HSE06 gives Cu3Mg2P(10-10) surface (space group P63/mmc) (8.6 Å film) a calculated bandgap of 0.0 eV.
PBEsol predicts that Sr4Al2Ge2BiAs (space group Pm) has a volume per atom of 30 Å³/atom.
MACE-MPA-0 (machine-learned potential) gives ZnIrSr2 (space group R3m) a volume per atom of 33 Å³/atom.
SCAN predicts that the Mg_Zr (q = 0) defect (site 2 of 2) in Zr3Mg (space group Pmmn) (32-atom cell, Mg-rich) (remark: doubtful: it includes the strain energy of another functional's geometry) has an E_f of 0.4 eV.
PBEsol predicts that a neutral Ti vacancy (site 1 of 2) in Ti3SiO8 (space group P2/m) (48-atom cell, from the pure elements) (remark: doubtful) has an E_f of 14.2 eV.
HSE06 predicts that the V_W (q = 0) defect (next to 4 Se and 2 Te) in W2Ta2Se7Te (space group Pm) (24-atom cell) has an average DOS within approximately ±0.4 eV of the Fermi level of 0.261 states/eV per atom.
LDA predicts that Ga2BP3(010) surface (space group Cm) (10.9 Å film) (remark: doubtful: it includes the strain energy of another functional's geometry) has a surface energy per unit area of 1.1 J/m2.
HSE06 predicts that a (110) slab of magnesium boron nitride (Mg3BN3) (space group P4/mmm) (10.9 Å film) has an IP of 4.3 eV.